Computed values

Compound  Symmetry  Functional  Result
melilite-type Ba2ZnGe2OS6  -  DFT-HSE06  calculated E_gap 3.36 eV
VNi14As  P4/mmm, #123  DFT-r2SCAN  average Bader volume of V 9.1 Å³; average Bader volume of Ni 10.7 Å³; average Bader volume of As 13.6 Å³
LaAg2Zn4  I4/mmm, #139  DFT-r2SCAN  average QTAIM charge of La 1.39 e; average QTAIM charge of Ag -0.34 e; average QTAIM charge of Zn -0.18 e
Ca3Fe2W2O12  R3m, #160  DFT-HSE06  calculated E_gap 2.96 eV
Sc2ZrPd3  Cmmm, #65  DFT-r2SCAN  N_3d(E_F) of Sc in states/(eV·Sc atom) 0.81; N_4d(E_F) of Zr in states/(eV·Zr atom) 1.42; N_4d(E_F) of Pd in states/(eV·Pd atom) 0.25
Ca2Cu3Si2  C2/m, #12  DFT-r2SCAN  ΔH_f -0.32 eV per atom
Ba2CoNbO6  I4/mmm, #139  r²SCAN+U  bulk-to-shear modulus ratio 1.68; P-wave velocity V_P 6.36 km/s; shear sound velocity 3.66 km/s; average sound velocity 4.07 km/s; Debye temperature θ_D 511 K; minimal lattice thermal conductivity (k_min) 1.4 W/m·K
Cu14AuZn  Amm2, #38  DFT-r2SCAN  ΔH_f -0.01 eV per atom
ordered SrHf0.5Zr0.5As2  P2/m, #10  DFT-r2SCAN  small-sphere absorption in water over the 400–700 nm range 16 μm²/μm³; small-sphere absorption in water over the 700–1350 nm range 4.2 μm²/μm³
Sc3AuO  P4/mbm  DFT-r2SCAN  first-neighbor distance r(Sc–O) 2.19 Å; first-neighbor distance r(Sc–Au) 2.88 Å
Ca2LaMn2O7  Cmcm  r²SCAN+U  largest on-site spin moment (sphere-integrated) 2.99 μ_B; ΔE (lowest non-altermagnetic order minus lowest altermagnetic order) -309 meV per magnetic atom
ZrNbGe  Pnma, #62  DFT-r2SCAN  magnitude of the Nb quadrupole coupling constant 16.1 MHz; position of the highest-frequency peak in the niobium NQR spectrum 2.68 MHz; main component V_zz of the EFG tensor at Ge -3.59 ×10²¹ V/m²; asymmetry parameter of the electric field gradient at Ge 0.32; magnitude of the Ge quadrupole coupling constant 17.0 MHz; position of the highest-frequency peak in the germanium NQR spectrum 2.82 MHz
Li2Ca2Ta3O10  I4/mmm  DFT-r2SCAN  imaginary part of the dielectric constant due to interband transitions at 3 eV 0.10; imaginary part of the dielectric constant due to interband transitions at 5 eV 1.8
Ra2AcOsO6  Fm-3m, #225  r²SCAN shifted to the HSE06 gap  optical absorption coefficient for vertical transitions at a wavelength of 589 nm 0.00 per μm; ideal solar cell efficiency for a 0.5 μm thick absorber with direct absorption only 5.1 %
KCdCoCl5  C2/c, #15  r²SCAN+U+rVV10  Néel temperature 1.9 K; mean-field transition temperature T_MF 2.7 K; Curie-Weiss temperature θ_CW -2.7 K; bandwidth of the spin-wave dispersion 0.47 meV; maximum spin wave speed c_max 0.37 km/s; spin-wave velocity along the slowest direction 0.10 km/s
CuNiO2  P63/mmc, #194  r²SCAN+U  magnetic moment 0.25 μ_B/atom
Ti2NiPtSn2  Pm  DFT-r2SCAN  C44 66.6 GPa; C55 66.5 GPa; C66 67.2 GPa; C15 -3.8 GPa; C25 6.0 GPa; C35 1.0 GPa
FrK4Br5  Immm, #71  r²SCAN+rVV10  electron effective mass along [100] 0.37 m_0; b-axis electron effective mass 0.38 m_0; electron m* (∥ c) 0.41 m_0
C36H42Cr  C2, #5  r²SCAN+rVV10  average Bader volume of Cr 9.7 Å³; average Bader volume of C 9.7 Å³; average Bader volume of H 6.8 Å³
Ca12Al14O33  I-4, #82  DFT-r2SCAN  average electron effective mass 0.55 m_0
CrGe2Br6  C2/m, #12  r²SCAN+U+rVV10  magnetic moment 0.44 μ_B/atom
LaCo2PaO6  R-3  r²SCAN+U  average electron effective mass 8.40 m_0
Y2MnPt3Al4  P-4m2  DFT-r2SCAN  largest on-site spin moment (sphere-integrated) 3.67 μ_B
TlBeBr3  C2/m, #12  r²SCAN+rVV10  6s orbital population per Tl atom (occupied states) 2.0; DOS-weighted average of E − E_VBM over occupied Tl 6s states -3.14 eV; 6p orbital population per Tl atom (occupied states) 0.7; 4p orbital population per Br atom (occupied states) 5.3; DOS-weighted average of E − E_VBM over occupied Br 4p states -1.60 eV
BaCaMgBr6  P-31c, #163  DFT-HSE06  calculated smallest direct band-gap energy E_g,dir 5.74 eV; calculated E_g^SOC 5.63 eV
K2SnTa6Br18  R-3, #148  r²SCAN+rVV10  ΔH_f -1.16 eV per atom
KGaBiH  P3m1, #156  DFT-HSE06  calculated smallest direct band-gap energy E_g,dir 0.45 eV; calculated E_g^SOC 0.00 eV
Ca4CrN4  Pnma  DFT-HSE06  calculated smallest direct band-gap energy E_g,dir 2.43 eV; calculated E_g^SOC 2.41 eV
HfNiAl2  P4/mmm  DFT-r2SCAN  lightness (L*) 77; redness (a*) 0.00; CIELAB yellow-blue coordinate b* 5; C* 5
Mg4CrRh5  P4/mmm, #123  DFT-r2SCAN  atomic volume 14.5 Å³/atom
Co3SnO8  P63mc, #186  r²SCAN+U shifted to the HSE06 gap  zero-frequency electronic refractive index 2.66; ion-clamped dielectric constant 7.06; optical constant n at 589 nm 2.97; long-wavelength Δn 0.266; 589 nm birefringence 0.356; photon energy hν at the 1 per micron onset of direct absorption 2.57 eV
C12H8Eu2N4O14  C2/c, #15  r²SCAN+rVV10  C11 37.9 GPa; C12 17.8 GPa; C13 12.8 GPa; C22 86.4 GPa; C23 11.6 GPa; C33 77.7 GPa